DFT results

crystal, case, functional, remark, result
a free-standing (110) film of 16 cation layers cut from rock salt (Fm-3m) GaN, bare, one-shot HSE06 on r2SCAN+rVV10 orbitals and geometries, not checked against measurements; the k-mesh can miss a band edge, E_vac − E_VBM averaged over both surfaces 6.05 eV; average electron affinity (EA) of the top and bottom surfaces 3.89 eV; calculated band gap (counting any surface states) 2.2 eV
SiICH2CHCH2 adsorbed on Si-terminated IrSi(011) (axes b < a < c), -, rev-vdW-DF2, this method missed its lab check, "ΔE_form (ref. CH4(g), SiH4(g), HI(g), H2(g)) -0.39 eV"